When an O vacancy in amorphous InGaZnO4 of low density (5.53 g/cm³) (mean over 3 sites with 3 In + 1 Ga around the O site) is calculated with HSE (remark: a learned potential made the glass; not checked against measurements; the RPA puts such levels lower in energy; some of its traps are shallow in r2SCAN, and may ionise in a larger cell), the trap depth E_c − E_t (0/+2) is 0.30 eV, the trap depth below E_C of the (+2/0) level, after any downhill migration hop in each charge state is 0.13 eV and the thermodynamic +2/0 transition level measured down from the CBM, both charges on a single site is 0.30 eV.